{"compound": "hexagonal close-packed Zn", "system": "Cd_Zn, 1 in 36", "method": "optB88-vdW", "remark": "doubtful: it includes the strain energy of another functional's geometry", "ΔE_sub [eV]": 1.47}
{"compound": "In2GaP2Bi", "space_group": "P3m1", "system": "Si_Bi, 1 in 4", "method": "LAK", "remark": "doubtful: it includes the strain energy of another functional's geometry", "ΔE_sub [eV]": 0.04}
{"compound": "AlBAs2", "space_group": "R3m", "system": "S_As (next to 1 B), 1 in 14", "method": "PET-OMAD-S+D3(BJ) (machine-learned potential)", "ΔE_sub [eV]": -1.55}
{"compound": "In4PAs2Sb", "space_group": "R3m", "system": "Te substituting for Sb, 1 in 4", "method": "r²SCAN", "remark": "doubtful", "ΔE_sub [eV]": -0.09}
{"compound": "BiSbSeTe2", "space_group": "P1", "system": "Ge_Bi (next to 1 Se and 5 Te), 1 in 6", "method": "LDA", "remark": "doubtful: it includes the strain energy of another functional's geometry", "ΔE_sub [eV]": 0.36}
{"compound": "fcc La", "space_group": "Fm-3m", "system": "Li_La, 1 in 27", "method": "PET-OMAD-S (machine-learned potential)", "ΔE_sub [eV]": -0.21}
{"compound": "ordered Mg0.5Cd0.5Te", "space_group": "P3m1", "system": "Bi_Te (next to 3 Cd and 1 Mg), 1 in 18", "method": "r²SCAN", "ΔE_sub [eV]": 2.31}
{"compound": "ordered MoS1.5Se0.5", "space_group": "P3m1", "system": "Cl_S (site 3 of 3), 1 in 12", "method": "optB86b-vdW", "remark": "doubtful: it includes the strain energy of another functional's geometry", "ΔE_sub [eV]": 1.13}